## triclinic NiSi<sub>3</sub>P<sub>2</sub> in P1, triclinic
r²SCAN results
elastic tensor component C<sub>24</sub>: -30.1 GPa
elastic tensor component C<sub>25</sub>: -22.5 GPa
elastic tensor component C<sub>26</sub>: 7.3 GPa
elastic tensor component C<sub>34</sub>: 17.5 GPa
elastic tensor component C<sub>35</sub>: 15.3 GPa
elastic tensor component C<sub>36</sub>: -2.2 GPa

## trigonal dysprosium oxysulfide in P-3m1, trigonal
r²SCAN results
elastic tensor component C<sub>11</sub>: 224 GPa
elastic tensor component C<sub>12</sub>: 97.3 GPa
elastic tensor component C<sub>13</sub>: 82.4 GPa
elastic tensor component C<sub>33</sub>: 218 GPa
elastic tensor component C<sub>44</sub>: 85.1 GPa
elastic tensor component C<sub>14</sub>: 4.6 GPa